{"formula": "InGaZnO4", "sg": "P2/m", "case": "Sb on Ga's site, Ga and Zn ordered in rows, charge +2, atom: Zn with 5 O at 1.93 to 2.46 Å, 3.3 Å from the defect", "xc": "PBEsol ΔSCF on r2SCAN geometries", "remark": "such values missed their lab check, which had only other elements", "Zn 2p binding energy shift with respect to the pristine bulk [eV]": 0.95}
{"formula": "zincite (zinc oxide)", "case": "S-vacancy pair (SO–VZn), charge -2, atom: Zn with 3 O at 1.98 to 1.99 Å and 1 S at 2.24 Å, 2.2 Å from the defect", "xc": "r2SCAN ΔSCF", "remark": "such values missed their lab check, which had only other elements", "Zn 2p binding energy shift with respect to the pristine bulk [eV]": -0.68, "Zn 2p BE shift due to initial-state effects, relative to the perfect lattice [eV]": -0.34, "final-state relaxation contribution to the Zn 2p BE shift from the perfect-lattice value [eV]": -0.34}